First-principles data

formula & symmetry & case & theory & remark & IP [eV] \\
\hline
Cs$_{2}$CaCl$_{2}$I$_{2}$ & I4/mmm, No. 139 & (100) surface plane, slab thickness = 8.1 Å & HSE06 & - & 5.82 \\
barium titanium nickel arsenide (BaTiNiAs$_{2}$) & - & slab cut parallel to the (100) plane, thickness: approx. 12 Å & HISS & doubtful & 3.85 \\
tin platinum sulfide (Sn$_{3}$Pt$_{2}$S$_{10}$) & C2/m, No. 12 & two-dimensional (2D) nanosheet, 2 ML & LDA & - & 6.48 \\
Ba$_{2}$SeTe & P4/mmm, No. 123 & (110) surface plane, slab thickness = 13.5 Å & PBEsol & - & 4.37 \\
Ni$_{2}$Ge$_{3}$O$_{8}$ & C2/m, No. 12 & (100) surface plane, slab thickness = 14.1 Å & PBEsol & - & 5.30 \\
K3InBr4 & I4/mmm & (100) surface, 6.5 Å film & HSE03 & - & 5.12 \\
Li$_{2}$TeCl$_{6}$ & P$\bar{3}$1m, No. 162 & two-dimensional (2D) nanosheet, 2 ML & r2SCAN+D3(BJ)-ATM & - & 7.51 \\
Sc$_{2}$O$_{2}$ClBr & - & two-dimensional (2D) nanosheet & HSEsol & doubtful & 8.21 \\
Cs2TeCl4Br2 & I4/mmm & (100) surface, 15.1 Å film & HSE06 & - & 6.75 \\
Sn$_{2}$S$_{3}$Se & P$\bar{1}$, No. 2 & two-dimensional (2D) nanosheet, 2 ML & SCAN+rVV10 & - & 6.78 \\
Sr$_{2}$HgAsSb & Cmc2$_{1}$, No. 36 & (010) surface plane, slab thickness = 16.7 Å & BLYP+D3 & - & 2.02 \\
K5H3F2 & C2/m & (110) surface, 14.6 Å film & PBEsol+D3 & - & 3.22 \\
rubidium silver tantalum sulfide (Rb$_{2}$AgTaS$_{4}$) & Fddd, No. 70 & (010) surface plane, slab thickness = 10.1 Å & r2SCAN & - & 5.03 \\
BaCu2P4 & Fddd & (010) surface, 5.0 Å film & r2SCAN & - & 3.69 \\
gold aluminum sulfide (AuAlS$_{2}$) & P4$_{2}$/m, No. 84 & (101) surface plane, slab thickness = 12.5 Å & HSE06 & - & 6.97 \\
potassium erbium telluride (KErTe$_{2}$) & R$\bar{3}$m, No. 166 & (11$\bar{2}$0) surface plane, slab thickness = 4.4 Å & PBEsol & - & 5.11 \\
cadmium oxide (CdO) & P6$_{3}$/m, No. 176 & (0001) surface plane, slab thickness = 5.6 Å & r2SCAN & - & 5.80 \\
SrAlSiH & P3m1, No. 156 & (11$\bar{2}$0) surface plane, slab thickness = 16.8 Å & PBEsol & - & 4.12 \\
Mg$_{3}$Se$_{2}$Te & Cc, No. 9 & (010) surface plane, slab thickness = 19.4 Å & LDA & - & 6.18 \\
ScCuSSe & C2/m, No. 12 & (100) surface plane, slab thickness = 12.4 Å & r2SCAN & - & 4.88 \\
CdHgZnSe3 & Cm & (010) surface, 10.5 Å film & HSE06 & - & 6.07 \\
Bi$_{2}$Sb$_{4}$SeTe$_{8}$ & Cm, No. 8 & two-dimensional (2D) nanosheet, 2 ML & r2SCAN-L & doubtful & 4.83 \\
Cd$_{3}$Hg$_{2}$STe$_{4}$ & R3m, No. 160 & (11$\bar{2}$0) surface plane, slab thickness = 4.5 Å & HSE06 & - & 5.79 \\
Ga$_{3}$Al$_{2}$PAs$_{4}$ & Cm, No. 8 & (010) surface plane, slab thickness = 4.0 Å & r2SCAN & - & 5.73 \\